Computed values

| Formula | Case | Functional | Smallest-magnitude principal value of the ¹⁷O hyperfine tensor [MHz] | Principal component of A(¹⁷O) with the second-largest magnitude [MHz] | ¹⁷O HFC principal value A<sub>ii</sub> (greatest in magnitude) [MHz] | Core contribution to the ¹⁷O Fermi contact term [MHz] |
|---|---|---|---|---|---|---|
| α-quartz silicon dioxide | Cd substitutional on Si, charge -1, spin 1/2, about C1 symmetry, nucleus: O with 1 Si at 1.57 Å and 1 Cd at 2.05 Å, 2.97 Å from the atom with the most spin | DFT-HSE06 | -1.72 | -1.86 | -17.6 | 4.15 |